DFT results

| crystal | case | method | remark | result |
|---|---|---|---|---|
| silicon (001) (clean, 2x1 reconstruction) | band of the Ge-H stretch of GeH bonded to Ge and two Si (one mode per cell) at the reacting site after the step Ge2H6(g) → Ge2H5* + H* (at the two atoms of one dimer (bare Ge and bare Ge)), 2.4 nm² cell | DFT-PBEsol | the product may have lower forms | harmonic wavenumber 1998 cm-1 |
| α-cristobalite SiO₂(101) with a single-silanol density of 4.9 nm⁻² | band of the Si-O stretch of OH bonded to Si (mixed with the motion of the slab's own bonds; bend of OH bonded to Si; the higher in wavenumber of 2 such; 2 modes per cell) at the reacting site before the step O-MoCl4* + SiH4 → O-MoHCl3* + SiH3Cl (earlier: MoCl5 binds at O-H and loses Cl as HCl), 1.6 nm² cell | DFT-PBEsol | such values missed their lab check in r2SCAN+rVV10 | ω_harm (intensity-weighted mean) 955 cm-1 |
| (2×1)-O on W(110), 0.5 ML, threefold hollow adsorption | band of the antisymmetric W-O stretch of O bonded to Si and three W (the lower in wavenumber of 2 such; one mode per cell) at the reacting site after the step SiMe3(NMe2) → SiMe3* + NMe2*, 1.1 nm² cell | DFT-PBEsol | such values missed their lab check in r2SCAN+rVV10; the product may have lower forms | harmonic wavenumber 339 cm-1 |
| amorphous InGaZnO4 with 6.9 OH per nm² | band of the O-H stretch of OH bonded to Ga (one mode per cell) at the reacting site before the step O-H* + O-SiH3* → (O)2SiH2* + H2 (earlier: SiH3(NiPr2) binds at O-H and loses NiPr2 as HNiPr2), 1.2 nm² cell | DFT-PBEsol | such values missed their lab check in r2SCAN+rVV10; one small patch, and a learned potential made the glass | harmonic wavenumber 3705 cm-1 |
| clean Mo(110) surface | band of the bend of CH bonded to two C and two Mo (mixed with the C-C stretch of CH bonded to two C and Mo; the highest in wavenumber of 7 such; one mode per cell) at the reacting site before the step C5H5* + H* → CpH (earlier: CpH dissociates at a bond to H), 1.1 nm² cell | rev-vdW-DF2 | such values missed their lab check in r2SCAN+rVV10 | harmonic wavenumber 1319 cm-1 |
| ferroelectric orthorhombic hafnium oxide | (Ta_Hf–Hᵢ) defect complex, charge 0, C1 symmetry, local vibrational mode: the 3rd highest of 3 | RPBE at r²SCAN's lattice | - | harmonic wavenumber 1171 cm-1 |
| GaN(10-10), with one NH2 on each top Ga and one H on each top N | loss peak (mostly the N-H stretch of weakly hydrogen-bonded NH bonded to three Ga) in the infrared difference spectrum (after less before, reacting groups only, field normal to the surface, 20 cm-1 line width) of the step N-H* + HfCl4 → N-HfCl3* + HCl, 1.0 nm² cell | r²SCAN+rVV10 | the product may have lower forms | harmonic wavenumber 3329 cm-1 |
| β-Si₃N₄(0001) functionalized with NH₂ at 6.0/nm² and NH at 6.0/nm² | gain peak (mostly the N-H stretch of weakly hydrogen-bonded NH bonded to two Si) in the infrared difference spectrum (after less before, reacting groups only, field normal to the surface, 20 cm-1 line width) of the step N-H* + SiHCl3 → N-SiHCl2* + HCl, 1.5 nm² cell | r²SCAN+rVV10 | such values missed their lab check in r2SCAN+rVV10; the product may have lower forms | harmonic wavenumber 3477 cm-1 |
| otherwise hydrogen-covered germanium (110) face | band of the wag of H bonded to B and Ge (mixed with the rock of BH2 bonded to two Ge; twist of BH2 bonded to two Ge; one mode per cell) at the reacting site after the step B2H6(g) → BH3* + BH3(g) (at two bonded surface atoms (bare Ge and bare Ge)), 1.4 nm² cell | r²SCAN+rVV10 | the product may have lower forms | harmonic wavenumber 446 cm-1; harmonic frequency with H replaced by D 330 cm-1 |
| clean Rh(111) surface | band of the antisymmetric C-H stretch of CH3 bonded to N (2 modes per cell) at the reacting site after the step SiMe3(NMe2) → SiMe3* + NMe2*, 1.0 nm² cell | rev-vdW-DF2 | such values missed their lab check in r2SCAN+rVV10; the product may have lower forms | ω_harm (intensity-weighted mean) 2957 cm-1 |
| clean Ir(111) surface | band of the symmetric C-H stretch of CH3 bonded to Al and Ir (one mode per cell) at the reacting site before the step Cl* + AlMe2* → AlMe2Cl (earlier: AlMe2Cl monomer dissociates at its bond to Cl), 1.0 nm² cell | DFT-PBEsol | such values missed their lab check in r2SCAN+rVV10 | harmonic wavenumber 2868 cm-1 |
| clean Ru(0001) surface | band of the symmetric Ru-C stretch of CH3 bonded to three Ru (one mode per cell) at the reacting site before the step Me* + H* → CH4 (earlier: CH4 dissociates at a bond to H), 1.0 nm² cell | rev-vdW-DF2 | such values missed their lab check in r2SCAN+rVV10 | harmonic wavenumber 379 cm-1 |